Simulation summary

crystal, system, functional, effective coordination number of Nb, mean bond length of Nb [Å], effective coordination number of Zr, mean bond length of Zr [Å], effective coordination number of Ca, mean bond length of Ca [Å]
Pca2₁ ZrO2 with Ca on 6.25% and Nb on 12.5% of the cation sites, "stress-free, one quasi-random Zr26Nb4Ca2O64 cell", r2SCAN+rVV10, 6.3, 2.037, 6.6, 2.141, 6.8, 2.301